Calculated properties

Calculations on a Si atom (bonded to 3 Si at 2.35 to 2.41 Å; 3.5 Å from the defect's centre; 8.4 Å into the Si from the interface) at a Si vacancy (charge -2; 6.7 Å into the Si from the interface) in a stack of SiO2/Si(110) interface with r²SCAN ΔSCF on HSE06 geometries (remark: atoms' shifts narrowly missed their lab check; one small model of the interface; the frozen core made Si's shifts 12% too large in test molecules) yield a Si 2p core-level shift relative to the mean binding energy inside defect-free Si of -0.99 eV. Calculations on Sn on Si's site next to interstitial F in diamond cubic Si (space group Fd-3m) (charge -1, atom: Si with 1 F at 1.82 Å, 3 Si at 2.36 Å and 1 Sn at 2.61 Å, 1.8 Å from the defect) with PBEsol ΔSCF on r²SCAN geometries (remark: such values missed their lab check; one k-point can split like atoms by about 0.3 eV; the frozen core may make Si's shifts 10 to 20% too large) yield a Si 2p core-level shift (CLS) referenced to the ideal bulk crystal of -0.07 eV.